Calculated properties

MACE-MPA-0 (machine-learned potential) run on ZnAuNiSr (R3m) finished: ΔEf = -0.37 eV/atom
DFT-HSE06 run on Zn4HgS4Te (R3m) (remark: doubtful: it includes the strain energy of another functional's geometry) finished: ΔEf = -0.67 eV/atom
DFT-r2SCAN run on InZn2YMg (I-4m2) finished: ΔEf = -0.37 eV/atom
r2SCAN+SOC run on TiRh4Al3 (P4/mmm) finished: ΔEf = -1.11 eV/atom